densified SiO2 glass, one HCl molecule by rev-vdW-DF2 on r²SCAN+rVV10 geometries (remark: not checked against measurements; the glass is a bond-switching model; for the intact gas, which may also react with the glass; in some cells the top is approximate, as no saddle converged) -> energy barrier for permeation from the gas phase to the highest saddle point on the most favourable path through the glass, median across 5 simulation cells 2.31 eV, 5-cell median of the bottleneck energy on the easiest diffusion path through the glass, relative to the most stable site 2.34 eV